r2SCAN meta-GGA run on ScHfPtZn (space group F-43m) finished: unscreened Drude plasma frequency ħω_p = 4.68 eV, position of the lowest plasmon resonance = 14.02 eV, LSPR quality factor −ε′/ε″ (λ = 633 nm) = 0.28, solar absorptivity of the opaque material = 46 %, light transmittance τv of a 10 nm layer = 51 %, average interband contribution to Im(ε) in the 800–2500 nm range = 31
r2SCAN meta-GGA run on Mg3ZnGa2 (space group Cmmm) finished: unscreened Drude plasma frequency ħω_p = 9.03 eV, minimum unscreened ħω_p over polarizations = 8.92 eV, position of the lowest plasmon resonance = 12.89 eV, LSPR quality factor −ε′/ε″ (λ = 633 nm) = 1.0, solar absorptivity of the opaque material = 17 %, light transmittance τv of a 10 nm layer = 17 %
r2SCAN meta-GGA run on MgTi6S12 (space group C2/m) finished: unscreened Drude plasma frequency ħω_p = 2.32 eV, minimum unscreened ħω_p over polarizations = 0.89 eV, position of the lowest plasmon resonance = 0.77 eV, width of the transparent region above the plasmon frequency = 0.08 eV, solar absorptivity of the opaque material = 67 %, light transmittance τv of a 10 nm layer = 46 %
r2SCAN meta-GGA run on YHfZr2N4 (space group R3m) finished: unscreened Drude plasma frequency ħω_p = 6.70 eV, minimum unscreened ħω_p over polarizations = 6.08 eV, position of the lowest plasmon resonance = 2.88 eV, width of the transparent region above the plasmon frequency = 0.38 eV, LSPR quality factor −ε′/ε″ (λ = 633 nm) = 5.7, solar absorptivity of the opaque material = 18 %
r2SCAN meta-GGA run on YCuIn (space group P6_3/mmc) finished: unscreened Drude plasma frequency ħω_p = 4.99 eV, minimum unscreened ħω_p over polarizations = 4.07 eV, position of the lowest plasmon resonance = 12.52 eV, LSPR quality factor −ε′/ε″ (λ = 633 nm) = 0.55, solar absorptivity of the opaque material = 43 %, light transmittance τv of a 10 nm layer = 47 %
r2SCAN meta-GGA run on BaMg9Al2 (space group I4_1/amd) finished: unscreened Drude plasma frequency ħω_p = 2.94 eV, minimum unscreened ħω_p over polarizations = 2.60 eV, position of the lowest plasmon resonance = 10.68 eV, LSPR quality factor −ε′/ε″ (λ = 633 nm) = 0.86, solar absorptivity of the opaque material = 24 %, light transmittance τv of a 10 nm layer = 17 %
r2SCAN meta-GGA run on Ca2RhCu (space group Amm2) finished: unscreened Drude plasma frequency ħω_p = 2.34 eV, minimum unscreened ħω_p over polarizations = 2.16 eV, position of the lowest plasmon resonance = 8.84 eV, LSPR quality factor −ε′/ε″ (λ = 633 nm) = 0.21, solar absorptivity of the opaque material = 45 %, light transmittance τv of a 10 nm layer = 33 %
r2SCAN+rVV10 run on La6PtS5 (space group C2/m) finished: unscreened Drude plasma frequency ħω_p = 1.89 eV, minimum unscreened ħω_p over polarizations = 1.76 eV, position of the lowest plasmon resonance = 11.86 eV, LSPR quality factor −ε′/ε″ (λ = 633 nm) = 0.85, solar absorptivity of the opaque material = 49 %, light transmittance τv of a 10 nm layer = 76 %
r2SCAN meta-GGA run on Y5Pt2Ge5 (space group C2/m) finished: unscreened Drude plasma frequency ħω_p = 2.63 eV, minimum unscreened ħω_p over polarizations = 1.67 eV, position of the lowest plasmon resonance = 14.75 eV, solar absorptivity of the opaque material = 47 %, light transmittance τv of a 10 nm layer = 32 %, width of the hyperbolic region = 0.00 eV
r2SCAN meta-GGA run on Sc4CO (space group Imma) finished: unscreened Drude plasma frequency ħω_p = 2.88 eV, minimum unscreened ħω_p over polarizations = 2.74 eV, position of the lowest plasmon resonance = 13.14 eV, solar absorptivity of the opaque material = 54 %, light transmittance τv of a 10 nm layer = 43 %, width of the hyperbolic region = 0.00 eV
r2SCAN meta-GGA run on LaNi4Al (space group P-6m2) finished: unscreened Drude plasma frequency ħω_p = 3.51 eV, minimum unscreened ħω_p over polarizations = 2.83 eV, position of the lowest plasmon resonance = 12.46 eV, LSPR quality factor −ε′/ε″ (λ = 633 nm) = 0.28, solar absorptivity of the opaque material = 38 %, light transmittance τv of a 10 nm layer = 25 %
r2SCAN meta-GGA run on YAg7Ga5 (space group Imm2) finished: unscreened Drude plasma frequency ħω_p = 4.38 eV, minimum unscreened ħω_p over polarizations = 4.18 eV, position of the lowest plasmon resonance = 10.91 eV, LSPR quality factor −ε′/ε″ (λ = 633 nm) = 0.74, solar absorptivity of the opaque material = 29 %, light transmittance τv of a 10 nm layer = 20 %